Q: What does r2SCAN+rVV10 give for CoSi2(110) [Fm-3m]/Mo(110) [Im-3m], lattice match 3?
A: The work of separation is 4.65 J/m², the shortest distance across is 2.51 Å and the contact potential is 0.308 eV.

Task: estimate the r2SCAN+rVV10 result for Ge2ON2(110) [Cmc21]/Si(110) [Fd-3m].
Answer: work of separation 2.22 J/m², shortest distance across 1.73 Å and interface dipole -0.143 eV

Q: What does r2SCAN+rVV10 give for P-6m2 WC(10-10) on P2/c ScTaO4(110), fit 2 (remark: this method failed a lab check: work of separation)?
A: The work of separation is 1.10 J/m².

Q: What does r2SCAN+rVV10 give for Al(111) [Fm-3m]/Ti3InN(100) [Pm-3m], lattice match 3?
A: The work of separation is 2.60 J/m², the shortest distance across is 2.09 Å and the contact potential is 0.502 eV.

Task: estimate the r2SCAN+rVV10 result for Sr2Ge(100) [Pnma]/CuGaS2(103) [I-42d].
Answer: work of separation 1.60 J/m², shortest distance across 2.25 Å and interface dipole -3.06 eV

Task: estimate the r2SCAN+rVV10 result for InN(10-10) [P63mc]/Sr2NI(11-20) [R-3m], lattice match 2.
Answer: work of separation 1.57 J/m², shortest distance across 2.19 Å and interface dipole 1.81 eV

Task: estimate the r2SCAN+rVV10 result for ScGe(010) [Cmcm]/Pd(100) [Fm-3m].
Answer: work of separation 3.99 J/m², shortest distance across 2.69 Å and contact potential -2.18 eV

Task: estimate the r2SCAN+rVV10 result for Ta2O5(111) [C2/c]/BaNiF6(10-10) [R-3m].
Answer: work of separation 0.759 J/m², shortest distance across 2.18 Å and interface dipole 0.164 eV

Q: What does r2SCAN+rVV10 give for CuBS2(101) [I-42d]/HfO2(010) [Pbca]?
A: The work of separation is 1.39 J/m², the shortest distance across is 1.94 Å and the interface dipole is 0.0531 eV.

Task: estimate the r2SCAN+rVV10 result for Na(111) [Im-3m]/Nd(0001) [P63/mmc], lattice match 2.
Answer: work of separation 0.908 J/m², shortest distance across 3.53 Å and contact potential -0.782 eV

Task: estimate the r2SCAN+rVV10 result for CaMg2Sb2(0001) [P-3m1]/SrMg2Bi2(0001) [P-3m1], lattice match 2.
Answer: work of separation 1.28 J/m², shortest distance across 2.88 Å and interface dipole 0.0734 eV

Q: What does r2SCAN+rVV10 give for Pd(110) [Fm-3m]/ZrB2(10-11) [P6/mmm]?
A: The work of separation is 4.04 J/m², the shortest distance across is 2.16 Å and the contact potential is 0.735 eV.

Task: estimate the r2SCAN+rVV10 result for HfZrO4(001) [P-1] [baddeleyite (001)]/SrSe(100) [Fm-3m], lattice match 2.
Answer: work of separation 0.683 J/m², shortest distance across 2.48 Å and interface dipole 0.920 eV

Task: estimate the r2SCAN+rVV10 result for RbTbSe2(0001) [R-3m]/MoTe2(0001) [P63/mmc], lattice match 2.
Answer: work of separation 0.268 J/m², shortest distance across 3.62 Å and interface dipole -2.67 eV

Task: estimate the r2SCAN+rVV10 result for the FeC2N2S2 homobilayer.
Answer: work of separation 0.220 J/m², shear stiffness 11.8 GPa/nm and gap between the layers' outermost nuclei 2.69 Å

Q: What does r2SCAN+rVV10 give for Pt(100) [Fm-3m]/ZrH2(101) [I4/mmm]?
A: The work of separation is 4.52 J/m², the shortest distance across is 2.62 Å and the contact potential is 2.00 eV.

Task: estimate the r2SCAN+rVV10 result for Pr2O3(0001) [P-3m1]/TeO2(110) [P41212].
Answer: work of separation 0.590 J/m², shortest distance across 2.26 Å and interface dipole 0.176 eV

Task: estimate the r2SCAN+rVV10 result for Mg(10-11) [P63/mmc]/RbLaS2(10-14) [R-3m] (remark: this method failed a lab check: work of separation).
Answer: work of separation 0.474 J/m²

Q: What does r2SCAN+rVV10 give for ScB2(10-11) [P6/mmm]/Ga2O3(0001) [R-3c] (remark: this method failed a lab check: work of separation)?
A: The work of separation is 2.25 J/m².

Task: estimate the r2SCAN+rVV10 result for LiCl(100) [Fm-3m]/Ge(100) [Fd-3m].
Answer: work of separation 0.226 J/m², shortest distance across 2.85 Å and interface dipole -0.252 eV

Q: What does r2SCAN+rVV10 give for Pnma LaYO3(100) on Pmc21 ScAlN2(010) [wurtzite (10-10)]?
A: The work of separation is 2.01 J/m², the shortest distance across is 1.99 Å and the interface dipole is 0.601 eV.

Task: estimate the r2SCAN+rVV10 result for Sr4P2O(110) [I4/mmm]/CuInSe2(101) [I-42d].
Answer: work of separation 1.04 J/m², shortest distance across 2.49 Å and interface dipole -3.01 eV

Task: estimate the r2SCAN+rVV10 result for GaN(10-10) [P63mc]/AgCd2GaS4(110) [Pmn21].
Answer: work of separation 0.874 J/m², shortest distance across 2.25 Å and interface dipole -0.644 eV

Q: What does r2SCAN+rVV10 give for RbLuO2(0001) [R-3m]/ThO2(111) [Fm-3m]?
A: The work of separation is 0.193 J/m², the shortest distance across is 3.37 Å and the interface dipole is -0.304 eV.

Q: What does r2SCAN+rVV10 give for ZnSe(110) [F-43m]/GaP(110) [F-43m]?
A: The work of separation is 1.56 J/m², the shortest distance across is 2.30 Å and the interface dipole is -0.0756 eV.

Q: What does r2SCAN+rVV10 give for CaCO3(10-14) [R-3c]/Ta3N5(001) [Cmcm]?
A: The work of separation is 1.15 J/m², the shortest distance across is 2.13 Å and the interface dipole is -0.290 eV.

Task: estimate the r2SCAN+rVV10 result for Fm-3m Au(111) on Pnma NdRhO3(100) (remark: this method failed a lab check: work of separation).
Answer: work of separation 1.30 J/m²

Task: estimate the r2SCAN+rVV10 result for AlN(11-20) [P63mc]/Si2N2O(110) [Cmc21].
Answer: work of separation 3.59 J/m², shortest distance across 1.73 Å and interface dipole -0.432 eV

Task: estimate the r2SCAN+rVV10 result for P-3m1 MgI2(0001) on Pnnm FeP2(010).
Answer: work of separation 0.227 J/m², shortest distance across 3.67 Å and interface dipole -0.237 eV

Task: estimate the r2SCAN+rVV10 result for RbN3(101) [I4/mcm]/YPO4(110) [I41/amd].
Answer: work of separation 0.763 J/m², shortest distance across 2.36 Å and interface dipole -1.75 eV

Task: estimate the r2SCAN+rVV10 result for LaGaO3(001) [Pnma]/NaInS2(10-14) [R-3m], lattice match 2.
Answer: work of separation 0.835 J/m², shortest distance across 2.15 Å and interface dipole -0.345 eV

Q: What does r2SCAN+rVV10 give for PrHg(100) [Pm-3m]/PbS(100) [Fm-3m] (remark: this method failed a lab check: work of separation)?
A: The work of separation is 1.85 J/m².